Computed values

- bare monoclinic HfO2(001), C atom (bonded to 2 C and O) of intact adsorbed hexafluoroacetylacetone (enol), coverage 0.95 per nm²: PBEsol ΔSCF on r2SCAN+rVV10 geometries (remark: its lab check passed, but had no case like this; the surface is metastable, as it has a lower form; at best metastable, as a reacted form is lower; a bond of the surface opens) C 1s BE (vs. E_vac of the adsorbate-free surface, one-point calibration to experiment) 292.51 eV